Task: estimate the r²SCAN+D3(BJ) result for TiZr2Se3S3 (P1).
Answer: formation energy -1.62 eV per atom

Task: estimate the MACE-MPA-0 (machine-learned potential) result for La2Mg (P4/mmm).
Answer: formation energy -0.07 eV per atom

Q: What does HSE06 give for AsCoPd (F-43m) (remark: doubtful: a missing or small moment may come from starting with too little spin, or none)?
A: The formation energy is -0.01 eV per atom.

Q: What does HSE06 give for AgIr2Sn2 (P-3m1)?
A: The formation energy is -0.10 eV per atom.

Task: estimate the HSE06 result for Ge2Si2TaW (Cm) (remark: doubtful: it includes the strain energy of another functional's geometry).
Answer: formation energy -0.23 eV per atom

Task: estimate the LDA result for ordered AlSb0.25P0.75 (Amm2) (remark: doubtful: it includes the strain energy of another functional's geometry).
Answer: formation energy -0.42 eV per atom

Q: What does PBEsol give for ordered AgBr0.75I0.25 (Pm-3m)?
A: The formation energy is -0.36 eV per atom.

Q: What does TM give for ordered BeAs0.5P3.5 (P1)?
A: The formation energy is -0.09 eV per atom.

Q: What does MS1 give for SnVZr (I4/mmm)?
A: The formation energy is -0.41 eV per atom.

Task: estimate the PET-OMat-S (machine-learned potential) result for Nb2NiV3 (R-3m).
Answer: formation energy -0.09 eV per atom

Q: What does optB88-vdW give for YInS2 (R-3m)?
A: The formation energy is -1.70 eV per atom.

Task: estimate the PBEsol result for CdIn4O8Zn (R3m).
Answer: formation energy -1.50 eV per atom

Task: estimate the rVV10 result for MoS6Sn2 (R-3).
Answer: formation energy -0.54 eV per atom

Task: estimate the RPA@r²SCAN result for CrN3TiW (P3m1).
Answer: formation energy -0.78 eV per atom

Q: What does PBEsol give for CaH4KRb (I4mm)?
A: The formation energy is -0.35 eV per atom.

Q: What does r2SCAN give for AlC2GaTa4 (P-6m2)?
A: The formation energy is -0.61 eV per atom.